{"formula": "Co1 F4 Ni1", "sg": "Cmmm, #65", "case": "(001) in-plane biaxial strain of +1.2%", "xc": "GGA-PBE", "a-axis length [Å]": 6.768, "b-axis length [Å]": 6.773, "unit-cell edge length c [Å]": 3.117, "crystallographic density D_x [g/cc]": 4.501, "nearest-neighbor distance averaged over all atoms [Å]": 2.046, "min. Ni–1NN distance [Å]": 2.042}
{"formula": "Nb1 S2 Se2 V1", "sg": "P6̄m2, #187", "case": "at p = 1.5 GPa", "xc": "PBE+D3(BJ)", "a-axis length [Å]": 3.279, "unit-cell edge length c [Å]": 11.86, "crystallographic density D_x [g/cc]": 5.502, "nearest-neighbor distance averaged over all atoms [Å]": 2.465}
{"formula": "LiCoSn4", "sg": "I4/mcm", "xc": "GGA-PBE", "a-axis length [Å]": 6.532, "unit-cell edge length c [Å]": 11.61}
{"formula": "Hf1 N2 Zr1", "sg": "P3m1, #156", "xc": "GGA-PBE", "a-axis length [Å]": 3.171, "unit-cell edge length c [Å]": 21.88, "crystallographic density D_x [g/cc]": 10.38, "nearest-neighbor distance averaged over all atoms [Å]": 2.278}
{"formula": "Hf1 O9 Sr3 Ti2", "sg": "P4/mmm, #123", "xc": "GGA-PBEsol", "a-axis length [Å]": 3.981, "unit-cell edge length c [Å]": 11.84, "crystallographic density D_x [g/cc]": 6.026, "nearest-neighbor distance averaged over all atoms [Å]": 2.120, "min. O–1NN distance [Å]": 1.916, "longest O bond length in the first coordination shell [Å]": 2.075}
{"formula": "Fe2 Ni1 Pd1", "sg": "P3m1, #156", "xc": "GGA-PBEsol", "a-axis length [Å]": 2.584, "unit-cell edge length c [Å]": 8.389, "crystallographic density D_x [g/cc]": 9.478, "nearest-neighbor distance averaged over all atoms [Å]": 2.512}
{"formula": "Ni4 P2 Si5 V4", "sg": "I4/mmm, #139", "xc": "GGA-PBE", "a-axis length [Å]": 12.28, "unit-cell edge length c [Å]": 4.873}
{"formula": "Cu1 O4 Sn3", "sg": "Pmm2, #25", "case": "at p = 4.5 GPa", "xc": "PBE+D3(BJ)", "a-axis length [Å]": 3.875, "b-axis length [Å]": 7.370, "unit-cell edge length c [Å]": 4.272, "crystallographic density D_x [g/cc]": 6.584, "nearest-neighbor distance averaged over all atoms [Å]": 2.066, "average of the 4 shortest interatomic distances from the Cu site [Å]": 1.947}
{"formula": "Mo3 Te8 W1", "sg": "Pm, #6", "xc": "PBE+D3(BJ)", "a-axis length [Å]": 6.312, "b-axis length [Å]": 3.465, "unit-cell edge length c [Å]": 13.29, "crystallographic density D_x [g/cc]": 8.549, "nearest-neighbor distance averaged over all atoms [Å]": 2.727, "cell angle beta (conventional cell) [deg]": 94.36}
{"formula": "Au1 Cu1 Sn8", "sg": "C222, #21", "case": "-2% strain applied along the [100] axis", "xc": "GGA-PBEsol", "a-axis length [Å]": 6.307, "b-axis length [Å]": 11.82, "unit-cell edge length c [Å]": 6.431, "crystallographic density D_x [g/cc]": 8.380, "nearest-neighbor distance averaged over all atoms [Å]": 2.772, "min. Au–1NN distance [Å]": 2.857}
{"formula": "HfPdSe4", "sg": "P2/m", "case": "+2% biaxial strain in the (100) plane", "xc": "rev-vdW-DF2", "a-axis length [Å]": 5.745, "b-axis length [Å]": 3.827, "unit-cell edge length c [Å]": 6.292, "crystallographic density D_x [g/cc]": 7.213, "nearest-neighbor distance averaged over all atoms [Å]": 2.597, "min. Hf–1NN distance [Å]": 2.662}
{"formula": "Ga1 In1 Se2", "sg": "P6̄m2, #187", "xc": "PBE+D3(BJ)", "a-axis length [Å]": 3.895, "unit-cell edge length c [Å]": 16.37, "crystallographic density D_x [g/cc]": 5.290, "nearest-neighbor distance averaged over all atoms [Å]": 2.557}